First-principles data

Within DFT-r2SCAN, LaPd₃S₄ (Pm3̄n) is found to have an enthalpy of formation of -1.12 eV atom⁻¹.

Within PBE0, KSc₂F₇ (Cmmm) is found to have an enthalpy of formation of -3.96 eV atom⁻¹.

CaNi₂Si (R3̄m) was studied in DFT-r2SCAN, where its enthalpy of formation equals -0.51 eV atom⁻¹.

Within DFT-r2SCAN, LiCo₇ (Im3̄m) is found to have an enthalpy of formation of 0.03 eV atom⁻¹.

Within DFT-r2SCAN, CsAgSe (P4/nmm) is found to have an enthalpy of formation of -0.78 eV atom⁻¹.

Within DFT-r2SCAN, SrFe₂O₄ (P2₁/m) is found to have an enthalpy of formation of -2.06 eV atom⁻¹.

Pd₅CdAs (P4/mmm) was studied in DFT-r2SCAN, where its enthalpy of formation equals -0.41 eV atom⁻¹.

Within DFT-r2SCAN, FeBeSi (P4/nmm) is found to have an enthalpy of formation of -0.11 eV atom⁻¹.

Within r2SCAN+U, vanadyl arsenate (P1) is found to have an enthalpy of formation of -1.82 eV atom⁻¹.

Within DFT-r2SCAN, LaEr3S6 (P21/m) is found to have an enthalpy of formation of -2.46 eV atom⁻¹.

Within DFT-PBE, In₂ZrF₆ (Pnnm) is found to have an enthalpy of formation of -2.85 eV atom⁻¹.

Within DFT-r2SCAN, BaBiTa2N5 (Amm2) is found to have an enthalpy of formation of -0.78 eV atom⁻¹.

Within DFT-r2SCAN, Cu₂NiO₃ (P1̄) is found to have an enthalpy of formation of -0.85 eV atom⁻¹.

Within DFT-r2SCAN, NaHoO2 (R3m) is found to have an enthalpy of formation of -3.01 eV atom⁻¹.

Within r2SCAN+rVV10, silicon diphosphide (P4̄2m) is found to have an enthalpy of formation of -0.04 eV atom⁻¹.

Within DFT-r2SCAN, Li2CuSi (F-43m) is found to have an enthalpy of formation of -0.28 eV atom⁻¹.

CsCr(SO₄)₂ (C2/m) was studied in r2SCAN+U, where its enthalpy of formation equals -1.94 eV atom⁻¹.

Within DFT-r2SCAN, BaCdTl (P6₃/mmc) is found to have an enthalpy of formation of -0.46 eV atom⁻¹.

ZrHgZn (P6₃/mmc) was studied in DFT-PBEsol, where its enthalpy of formation equals -0.28 eV atom⁻¹.

Within r2SCAN+rVV10, Cs₂Sn₂S₅ (I4̄2m) is found to have an enthalpy of formation of -0.89 eV atom⁻¹.

iron oxyhydroxide (P2₁2₁2₁) was studied in r2SCAN+U, where its enthalpy of formation equals -1.35 eV atom⁻¹. In experiments on FeO(OH) (goethite (α), Pnma), the formation enthalpy is -559.3 kJ/mol, or -1.449 eV/atom (298 K).

Within DFT-PBEsol, YPtAs (P6₃mc) is found to have an enthalpy of formation of -1.25 eV atom⁻¹.

Within DFT-r2SCAN, BaCa3Se4 (P-6m2) is found to have an enthalpy of formation of -2.27 eV atom⁻¹.

Within DFT-r2SCAN, CsLiPbTe₂ (I4̄m2) is found to have an enthalpy of formation of -0.90 eV atom⁻¹.